DFT results

PBEsol+D3(BJ) gives monoclinic BrCsF2Sn (Cm, no. 8) a lowest optical phonon at the zone centre (negative if imaginary) of 47.39 cm⁻¹.

PET-OMat-S (machine-learned potential) gives La3SbBi2 (Immm) a volume of 36.3 Å³ per atom.

HISS+SOC predicts that MgTa3B8 (P6/mmm) has a calculated band gap of 0.00 eV.

hybrid DFT (HSE06) gives AgBa2Br5 (C2/c) (on the lattice of AgPb2Br5) a calculated band gap of 3.60 eV.

DFT (PBEsol) predicts that tetragonal AlCd2LiS4 (I-42m, no. 121) has an elastic constant C13 of 46.11 GPa, an elastic constant C33 of 64.68 GPa, an elastic constant C44 of 29.00 GPa, a Poisson's ratio (Hill average) of 0.337, a longitudinal speed of sound in a polycrystal of 4.627 km/s and a transverse speed of sound in a polycrystal of 2.293 km/s.

DFT (PBEsol) gives rhombohedral ScSe2Zn (R-3m, no. 166) (on the lattice of MgScSe2) a resistivity times mean free path, ρλ (in the basal plane) of 26.21 10⁻¹⁶ Ω m² and a resistivity times mean free path, ρλ (along c) of 14.90 10⁻¹⁶ Ω m².

hybrid DFT (HSE06) predicts that tetragonal AgCu (P4/nmm, no. 129) has a density of states within about 0.2 eV of the Fermi level of 0.218 states/eV per atom.

DFT (PBEsol) predicts that hexagonal N6V5W (P-62m, no. 189) has a density of states within about 0.4 eV of the Fermi level of 0.244 states/eV per atom, a shear modulus (Hill average) of 290.7 GPa, a Young's modulus (Hill average) of 691.0 GPa, a highest zone-centre vibration of the computed cell of 705.9 cm⁻¹, a Poisson's ratio (Hill average) of 0.189 and a longitudinal speed of sound in a polycrystal of 9.523 km/s.